DFT results

MACE-MPA-0+D3(BJ) (machine-learned potential) predicts that Li2AsTaO6 (space group R3, No. 146) has a lowest zone-center optical phonon frequency (negative if imaginary) of 122.2 cm-1.